1. uncovered Al(100) substrate, recoil ejection of Al from the surface, kick 50° from the outward normal at a random open azimuth to the Al atom, which has 8 Al-Al bonds to the surface and is outermost, 1.27 nm² cell at 0 K: r2SCAN meta-GGA mean length of its Al-Al bonds to the surface (before the kick) 2.83 Å, atoms-in-molecules (AIM) charge on the kicked Al before the impulse 0.03 e, mean Bader charge on the bonded Al neighbors before the kick 0.00 e